With PET-OMAD-S (machine-learned potential), we obtain for a neutral In vacancy in InGa3P3Sb (space group Pmm2) (32-atom cell, from the pure elements) a defect formation energy of 1.19 eV.
Calculations on a neutral Sn-on-Ge antisite (next to 1 Se and 5 Te) in Sn2Ge4SeTe5 (space group Pm) (24-atom cell, from the pure elements) with TM (remark: doubtful: it includes the strain energy of another functional's geometry) yield a defect formation energy of -0.52 eV.
Calculations on a neutral C interstitial in Zr2Ru3In (space group P4/mmm) (24-atom cell, from the pure elements) with SCAN+rVV10 (remark: doubtful: it includes the strain energy of another functional's geometry) yield a defect formation energy of 0.86 eV.
Calculations on a neutral N vacancy (site 7 of 7) in YSc5InN7 (space group Cm) (28-atom cell, from the pure elements) with PBEsol yield a defect formation energy of 3.69 eV.
With PBEsol, we obtain for a neutral vacancy on the Ti sublattice (V_Ti) (site 1 of 4) in Ti4Pt4GeSi3 (space group R3m, No. 160) (36-atom cell, from the pure elements) (remark: doubtful) a defect formation energy of 4.36 eV.
Calculations on a neutral vacancy on the C sublattice (V_C) (next to 2 Hf and 4 Ti) in ordered Hf0.5Ti1.5C (space group P-3m1, No. 164) (36-atom cell, from the pure elements) with PBEsol yield a defect formation energy of 2.54 eV.
With HSE06, we obtain for a neutral Ir vacancy (next to 6 Ir and 6 Ru) in Ru4Ir5 (space group I4/mmm) (27-atom cell, Ru-rich) (remark: doubtful: it includes the strain energy of another functional's geometry) a defect formation energy of 3.00 eV.
With LDA, we obtain for a neutral P vacancy (site 1 of 4) in InGa6P7 (space group Imm2) (28-atom cell, from the pure elements) (remark: doubtful: it includes the strain energy of another functional's geometry) a defect formation energy of 3.47 eV.
Calculations on a neutral F self-interstitial (F_i) in LiSrCrF6 (lithium strontium chromium fluoride) (space group P312, No. 149) (27-atom cell, from the pure elements) with SCAN+rVV10 (remark: doubtful: it includes the strain energy of another functional's geometry) yield a defect formation energy of -0.59 eV.
Calculations on neutral Ta on the Mo site (Ta_Mo) in Ta2W3MoN6 (tantalum tungsten molybdenum nitride) (space group P3m1, No. 156) (48-atom cell, from the pure elements) with r2SCAN yield a defect formation energy of -1.38 eV.
With SevenNet-l3i5 (machine-learned potential), we obtain for neutral In on the Sn site (In_Sn) in SrIn2SnO6 (strontium indium tin oxide) (space group R3, No. 146) (40-atom cell, from the pure elements) a defect formation energy of 1.37 eV.
With PET-OMAD-S (machine-learned potential), we obtain for a neutral S-on-W antisite (site 2 of 3) in W3MoS2Te6 (space group Pmm2) (48-atom cell, from the pure elements) (remark: doubtful: it includes the strain energy of another functional's geometry) a defect formation energy of 3.30 eV.
With HSE06, we obtain for a neutral H interstitial in Sc5Ir3 (space group P63/mcm) (32-atom cell, Ir-rich) (remark: doubtful: it includes the strain energy of another functional's geometry) a defect formation energy of -0.80 eV.
With HSE06, we obtain for a neutral Pt self-interstitial (Pt_i) in intermetallic PtAu4 (space group I4/m, No. 87) (30-atom cell, Pt-rich) (remark: doubtful: it includes the strain energy of another functional's geometry) a defect formation energy of 3.86 eV.
Calculations on a neutral vacancy on the S sublattice (V_S) (site 2 of 3) in Ge8S3Se4Te (space group Pm, No. 6) (32-atom cell, from the pure elements) with MS1 (remark: doubtful: it includes the strain energy of another functional's geometry) yield a defect formation energy of 2.01 eV.
Calculations on a neutral vacancy on the H sublattice (V_H) in LiBaOH (space group P4/nmm, No. 129) (32-atom cell, from the pure elements) with N12 (remark: doubtful: it includes the strain energy of another functional's geometry) yield a defect formation energy of 1.11 eV.
Calculations on a neutral vacancy on the N sublattice (V_N) (next to 6 Ti) in Ti4NbCN4 (space group I4/mmm, No. 139) (50-atom cell, from the pure elements) with r2SCAN yield a defect formation energy of 2.94 eV.
With r2SCAN+rVV10, we obtain for a neutral vacancy on the Te sublattice (V_Te) (next to 3 Ga) in InGa2TeSe2 (space group P1, No. 1) (36-atom cell, from the pure elements) a defect formation energy of 2.32 eV.
With r2SCAN, we obtain for neutral In on the Ga site (In_Ga) (site 1 of 2) in InGa2AlAs4 (indium gallium aluminum arsenide) (space group Pm, No. 6) (32-atom cell, from the pure elements) a defect formation energy of 0.19 eV.
Calculations on a neutral N vacancy in In3NP2 (space group P3m1) (under +0.8% of biaxial strain in the (0001) plane ({111} on the underlying cubic axes), 24-atom cell, from the pure elements) with LDA (remark: doubtful: it includes the strain energy of another functional's geometry) yield a defect formation energy of 0.88 eV.
With r2SCAN+rVV10, we obtain for a neutral vacancy on the Se sublattice (V_Se) in AgMnSe2 (silver manganese selenide) (space group P-3m1, No. 164) (36-atom cell, from the pure elements) a defect formation energy of 1.43 eV.
Calculations on neutral Zn on the Cd site (Zn_Cd) in CdHgZn2Te4 (cadmium mercury zinc telluride) (space group Pmm2, No. 25) (32-atom cell, from the pure elements) with PBEsol yield a defect formation energy of -0.02 eV.
Calculations on a neutral interstitial Ne atom (Ne_i) in intermetallic BaNi3Zn2 (space group P6/mmm, No. 191) (36-atom cell, from the pure elements) with MS-PBEl (remark: doubtful: it includes the strain energy of another functional's geometry) yield a defect formation energy of 2.47 eV.
Calculations on a neutral Cr vacancy in V4CrFe3 (space group P4/mmm) (32-atom cell, from the pure elements) with r2SCAN+rVV10 (remark: doubtful: it includes the strain energy of another functional's geometry) yield a defect formation energy of 3.15 eV.
With PBEsol, we obtain for a neutral vacancy on the S sublattice (V_S) in ordered In0.5Ga0.5S (space group I4/mcm, No. 140) (32-atom cell, from the pure elements) a defect formation energy of 2.26 eV.
Calculations on a neutral Ni vacancy (site 3 of 3) in Ni3Zn (space group I4/mmm) (32-atom cell, Ni-rich) with PBEsol yield a defect formation energy of 1.48 eV.
With PBEsol, we obtain for a neutral V-on-Pd antisite (14-fold site) in V3Pd4 (space group P6/mmm) (28-atom cell, Pd-rich) a defect formation energy of 1.08 eV.
With HSE06+D3(BJ), we obtain for a neutral Se vacancy (site 1 of 4) in In3Se2S (space group P3m1) (48-atom cell, from the pure elements) (remark: doubtful: it includes the strain energy of another functional's geometry) a defect formation energy of 2.88 eV.
Calculations on a neutral vacancy on the In sublattice (V_In) in Cu6InSi (copper indium silicide) (space group Pmm2, No. 25) (32-atom cell, from the pure elements) with PBEsol yield a defect formation energy of 1.50 eV.
Calculations on a neutral vacancy on the S sublattice (V_S) (site 7 of 10) in Zr2Sn2PtS10 (zirconium tin platinum sulfide) (space group P3m1, No. 156) (45-atom cell, from the pure elements) with LDA (remark: doubtful: it includes the strain energy of another functional's geometry) yield a defect formation energy of 1.69 eV.
Calculations on a neutral interstitial N atom (N_i) in intermetallic TaWMo2 (space group Imm2, No. 44) (36-atom cell, from the pure elements) with r2SCAN yield a defect formation energy of -0.06 eV.
Calculations on a neutral vacancy on the Cl sublattice (V_Cl) (site 3 of 3) in Y4AlCl5 (yttrium aluminum chloride) (space group P-1, No. 2) (30-atom cell, from the pure elements) with PET-MAD-S 1.6 (machine-learned potential) yield a defect formation energy of 4.69 eV.